First-principles data

Task: estimate the TM result for Sr2SiO4 (space group I4/mmm).
Answer: hole conductivity effective mass (directional harmonic mean) 1.168 m_0

Task: estimate the BEEF-vdW result for rutile SnO2 (space group P42/mnm) (+1.6% uniaxial strain along [110]).
Answer: E(ε) − E(0) 2.707 meV atom⁻¹ and uniaxial stress (tension positive) 4.544 GPa

Task: estimate the MACE-MPA-0 (machine-learned potential) result for Cd₂SSe₂Zn (space group Imm2) (remark: without LO-TO splitting).
Answer: highest-frequency Γ mode without LO–TO splitting 249 cm^-1

Q: What does EAM (force field) give for W2Cu (space group Fmmm) (remark: doubtful: it relaxed to a cell whose proportions differ from the given one's by over 8%)?
A: The bulk modulus B is 190 GPa.